Calculated properties

formula  case  method  remark  O 1s BE shift (initial state only) vs. mean O BE of the defect-free film [eV]  initial-state contribution to the O 1s binding energy shift, referenced to the same atom with no defect present [eV]
InGaZnO4 in the amorphous state  O atom (bonded to 1 In and 3 Zn; 3.89 Å from the defect) at interstitial H (charge -1; as a hydroxyl; nearest metals Zn at 2.5 Å, Zn at 2.5 Å, Ga at 2.7 Å, In at 2.9 Å and Ga at 3.0 Å)  r2SCAN meta-GGA  not checked against measurements; a learned potential made the glass; it may ionize in a larger cell; metals trap two of the electrons, and in HSE06 such forms are almost never as stable as charge +1; without the cell's charged background, about 0.2 eV higher per unit of positive charge; with the core hole its sign may differ  -0.02  -0.07